HSE06 predicts that berlinite (AlPO4) (P3121) has a computed minimum direct band gap of 7.80 eV and a computed band gap in the presence of spin-orbit coupling of 7.71 eV. As measured, AlPO4 (phase not stated) has an optical gap of 8.1 eV.
HSE06 gives Ba$_{3}$GeCl$_{2}$ (C2/c) a computed minimum direct band gap of 0.27 eV, a computed band gap in the presence of spin-orbit coupling of 0.17 eV and a computed lowest direct energy gap with spin–orbit effects of 0.26 eV.
HSE06 gives the strontium manganese oxide SrMn$_{4}$O$_{8}$ (C2/m) a computed minimum direct band gap of 3.06 eV.
HSE06 gives K$_{4}$Pd(PO$_{4}$)$_{2}$ (C2/m) a computed minimum direct band gap of 4.08 eV and a computed band gap in the presence of spin-orbit coupling of 4.03 eV.
r2SCAN gives the magnesium zinc arsenide Mg$_{2}$ZnAs$_{2}$ (Ibam) a computed minimum direct band gap of 0.30 eV.
HSE06 gives the thallium beryllium bromide TlBeBr$_{3}$ (C2/m) a computed minimum direct band gap of 4.46 eV, a computed band gap in the presence of spin-orbit coupling of 4.06 eV and a computed lowest direct energy gap with spin–orbit effects of 4.11 eV.
HSE06 predicts that Y$_{4}$Se$_{7}$S (P1) has a computed minimum direct band gap of 1.65 eV and a computed band gap in the presence of spin-orbit coupling of 0.43 eV.
r2SCAN+U+rVV10 predicts that the silver vanadium chloride Ag$_{2}$VCl$_{6}$ (P2$_{1}$/c) has a computed minimum direct band gap of 0.45 eV.
r2SCAN+rVV10 gives the lithium copper chloride LiCuCl$_{4}$ (P2$_{1}$/c) a computed minimum direct band gap of 0.74 eV.
r2SCAN gives the lithium thallium fluoride LiTlF$_{4}$ (I4$_{1}$/a) a computed minimum direct band gap of 3.57 eV and a computed band gap in the presence of spin-orbit coupling of 3.42 eV.
HSE06 predicts that Li$_{2}$SeO$_{4}$·H$_{2}$O (P2$_{1}$) has a computed minimum direct band gap of 6.41 eV and a computed band gap in the presence of spin-orbit coupling of 6.40 eV.
HSE06 predicts that the rubidium copper fluoride Rb$_{2}$CuF$_{4}$ (Cmce) has a computed minimum direct band gap of 4.94 eV.